Co4Ta4Si7 (I4/mmm): theory against experiment

### Lattice constant c
| source | value | notes |
|---|---|---|
| DFT-PBE | 4.97 Å | calculated |
| experiment | 4.962 Å | Co4Zr4Ge7 type |

### Lattice constant a
| source | value | notes |
|---|---|---|
| DFT-PBE | 12.55 Å | calculated |
| experiment | 12.524 Å | Co4Zr4Ge7 type |